Calculated properties

At the DFT (PBEsol) level, a neutral S vacancy (next to 3 In) in Ga1 In1 S2 (space group Pmn21, orthorhombic) (32 atoms/cell) shows an average outward relaxation of the first-neighbor shell around the defect of -0.275 angstrom and a maximum host-atom displacement of 0.440 angstrom.

According to PBE+D3(BJ), a neutral S-on-Br antisite in Br1 S1 Sb1 (space group Pnma, orthorhombic) (24 atoms/cell) has an average outward relaxation of the first-neighbor shell around the defect of -0.176 angstrom and a maximum host-atom displacement of 0.178 angstrom.

At the DFT (PBE) level, a neutral Zn vacancy in Cu2ZnSnS4 (space group I-4) (32-atom cell) shows an average outward relaxation of the first-neighbor shell around the defect of -0.047 angstrom and a maximum host-atom displacement of 0.096 angstrom.

At the DFT (PBEsol) level, a neutral N vacancy (next to 6 Sc) in Sc3InN4 (space group P4/mmm) (32-atom cell) shows an average outward relaxation of the first-neighbor shell around the defect of 0.077 angstrom and a maximum host-atom displacement of 0.104 angstrom.

According to r2SCAN meta-GGA, a neutral Si-on-Ge antisite in Zn2SiGeAs4 (space group I-4) (40-atom cell) has an average outward relaxation of the first-neighbor shell around the defect of -0.065 angstrom and a maximum host-atom displacement of 0.066 angstrom.

According to r2SCAN+D3(BJ), a neutral S-on-W antisite (next to 6 Se) in S1 Se3 W2 (space group Pmn21, orthorhombic) (24 atoms/cell) has an average outward relaxation of the first-neighbor shell around the defect of 0.039 angstrom and a maximum host-atom displacement of 0.172 angstrom.

At the DFT (PBEsol) level, a neutral Zr-on-Ti antisite in Si2 Ti1 Zr1 (space group Pmc21, orthorhombic) (32 atoms/cell) shows an average outward relaxation of the first-neighbor shell around the defect of 0.046 angstrom and a maximum host-atom displacement of 0.058 angstrom.

At the r2SCAN meta-GGA level, a neutral N vacancy (site 1 of 3) in C2 Hf4 N3 Ti1 (space group Cm, monoclinic) (30 atoms/cell) shows an average outward relaxation of the first-neighbor shell around the defect of 0.051 angstrom and a maximum host-atom displacement of 0.077 angstrom.

According to rev-vdW-DF2, a neutral Se vacancy in Nb1 Se2 Te2 W1 (space group P-6m2, hexagonal) (24 atoms/cell) has an average outward relaxation of the first-neighbor shell around the defect of 0.210 angstrom and a maximum host-atom displacement of 0.455 angstrom.

At the DFT (PBE) level, a neutral Mg vacancy in MgSiO3 (space group C2/m) (30-atom cell) shows an average outward relaxation of the first-neighbor shell around the defect of 0.025 angstrom and a maximum host-atom displacement of 0.189 angstrom.

According to DFT (PBE), a neutral Al-on-Ga antisite (site 4 of 4) in Ga4AlSb5 (space group Cm) (30-atom cell) has an average outward relaxation of the first-neighbor shell around the defect of 0.004 angstrom and a maximum host-atom displacement of 0.006 angstrom.

At the DFT (PBE) level, a neutral Cd vacancy (site 2 of 3) in Cd3 Mg3 Se1 Te5 (space group P3m1, trigonal) (36 atoms/cell) shows an average outward relaxation of the first-neighbor shell around the defect of -0.249 angstrom and a maximum host-atom displacement of 0.263 angstrom.

At the DFT (PBEsol) level, a neutral Cd-on-Te antisite in Cd2SeTe (space group P-4m2) (32-atom cell) shows an average outward relaxation of the first-neighbor shell around the defect of -0.136 angstrom and a maximum host-atom displacement of 0.780 angstrom.

According to DFT (PBEsol), a neutral Cd vacancy (site 2 of 2) in Cd2Zn2S3Se (space group P3m1) (32-atom cell) has an average outward relaxation of the first-neighbor shell around the defect of -0.158 angstrom and a maximum host-atom displacement of 0.186 angstrom.

At the DFT (PBE) level, a neutral Au vacancy in Au1 Sb2 (space group Pa-3, cubic) (24 atoms/cell) shows an average outward relaxation of the first-neighbor shell around the defect of -0.210 angstrom and a maximum host-atom displacement of 0.255 angstrom.

At the r2SCAN meta-GGA level, a neutral Hf vacancy in Hf1 Nb2 O6 (space group P42/mnm, tetragonal) (36 atoms/cell) shows an average outward relaxation of the first-neighbor shell around the defect of 0.145 angstrom and a maximum host-atom displacement of 0.410 angstrom.

At the DFT (PBEsol) level, a neutral Pd vacancy in PdSe2 (space group Pa-3) (24-atom cell) shows an average outward relaxation of the first-neighbor shell around the defect of -0.002 angstrom and a maximum host-atom displacement of 0.075 angstrom.

According to r2SCAN meta-GGA, a neutral Hf vacancy in C4 Hf1 Nb1 Ta2 (space group C2/m, monoclinic) (32 atoms/cell) has an average outward relaxation of the first-neighbor shell around the defect of 0.041 angstrom and a maximum host-atom displacement of 0.127 angstrom.

According to DFT-LDA, a neutral Se vacancy (4-fold site) in Ba1 Fe2 Se3 (space group Cmcm, orthorhombic) (24 atoms/cell) (remark: doubtful) has an average outward relaxation of the first-neighbor shell around the defect of -0.158 angstrom and a maximum host-atom displacement of 0.165 angstrom.

According to r2SCAN meta-GGA, a neutral Ta vacancy (site 1 of 2) in C4 Nb1 Ta3 (space group Cmmm, orthorhombic) (32 atoms/cell) has an average outward relaxation of the first-neighbor shell around the defect of 0.043 angstrom and a maximum host-atom displacement of 0.097 angstrom.

According to DFT (PBE), a neutral Si vacancy (site 2 of 4) in Ge1 Si1 (space group P3m1, trigonal) (32 atoms/cell) (remark: doubtful: the cell, or its vacuum, may be too small for this result) has an average outward relaxation of the first-neighbor shell around the defect of 0.218 angstrom and a maximum host-atom displacement of 0.873 angstrom.

At the DFT-LDA level, a neutral N vacancy in Ga4 N1 P3 (space group Amm2, orthorhombic) (32 atoms/cell) shows an average outward relaxation of the first-neighbor shell around the defect of 0.165 angstrom and a maximum host-atom displacement of 0.370 angstrom.

According to r2SCAN meta-GGA, a neutral Cd vacancy in spinel CdGa2O4 (space group Fd-3m) (28-atom cell) has an average outward relaxation of the first-neighbor shell around the defect of 0.045 angstrom and a maximum host-atom displacement of 0.093 angstrom.

At the DFT (PBEsol) level, a neutral O vacancy (next to 1 O, 2 Si and 1 Sn) in O8 Si3 Sn1 (space group Cmmm, orthorhombic) (24 atoms/cell) shows an average outward relaxation of the first-neighbor shell around the defect of -0.212 angstrom and a maximum host-atom displacement of 0.776 angstrom.

At the DFT (PBE) level, a neutral Nb-on-Al antisite in Nb2AlC MAX phase (space group P63/mmc, hexagonal) (32 atoms/cell) shows an average outward relaxation of the first-neighbor shell around the defect of 0.021 angstrom and a maximum host-atom displacement of 0.061 angstrom.

At the DFT (PBEsol) level, a neutral Hf-on-Zr antisite in Hf1 O4 Zr1 (space group P-4m2, tetragonal) (48 atoms/cell) shows an average outward relaxation of the first-neighbor shell around the defect of -0.008 angstrom and a maximum host-atom displacement of 0.009 angstrom.

At the DFT-LDA level, a neutral Fe-on-Li antisite (site 1 of 2) in Li2FeNiO4 (space group I-4m2) (32-atom cell) shows an average outward relaxation of the first-neighbor shell around the defect of -0.112 angstrom and a maximum host-atom displacement of 0.178 angstrom.

According to r2SCAN meta-GGA, a neutral Ge-on-I antisite (site 2 of 2) in Ge1 I3 Tl1 (space group Cmcm, orthorhombic) (30 atoms/cell) has an average outward relaxation of the first-neighbor shell around the defect of -0.195 angstrom and a maximum host-atom displacement of 0.845 angstrom.

According to r2SCAN meta-GGA, a neutral Pb vacancy (next to 4 C) in C3 Ge1 Pb4 (space group P-4m2, tetragonal) (32 atoms/cell) has an average outward relaxation of the first-neighbor shell around the defect of 0.078 angstrom and a maximum host-atom displacement of 0.110 angstrom.

At the r2SCAN meta-GGA level, a neutral Se vacancy (site 2 of 3) in Cd5 Se3 Te3 Zn1 (space group Cm, monoclinic) (36 atoms/cell) shows an average outward relaxation of the first-neighbor shell around the defect of -0.246 angstrom and a maximum host-atom displacement of 0.806 angstrom.

According to DFT (PBE), a neutral Si-on-Pb antisite in C2 Pb1 Si1 (space group R3m, rhombohedral) ((0001) biaxial strain ε = -1% (indexed on the ordered crystal's axes), 28 atoms per cell) has an average outward relaxation of the first-neighbor shell around the defect of -0.280 angstrom and a maximum host-atom displacement of 0.320 angstrom.

According to DFT (PBEsol), a neutral Rb vacancy (site 1 of 2) in hexagonal RbMgF3 (30 atoms/cell) has an average outward relaxation of the first-neighbor shell around the defect of 0.030 angstrom and a maximum host-atom displacement of 0.068 angstrom.